Formula; Symmetry; Functional; Plasma frequency [eV]; Rms Fermi velocity [×10⁵ m/s]; Resistivity times mean free path [×10⁻¹⁶ Ω m²]; Lowest plasma frequency [eV]; Highest plasma frequency [eV]; Resistivity times mean free path along best axis [×10⁻¹⁶ Ω m²]
orthorhombic C1 Mg2 Y3; Cmmm; r2SCAN; 2.32; 2.89; 29.7; 1.44; 3.02; 20.0